free-standing (001) slab of polar orthorhombic (Pca21) ZrO$_2$ with 6 cation layers, polar axis c, 1×2 cell, with 2 × (OH⁻ added on the positive face and H⁺ added on the negative face), doped with 1 Sr for Zr and 1 O vacancy per 53 Å² cell, dopants in the outermost cation layer at the polarization's positive face | r²SCAN on r²SCAN+rVV10 geometries (remark: the same calculation in r2SCAN+rVV10 missed its lab check) | segregation energy from the film's middle (negative if favorable) -1.284 eV per Sr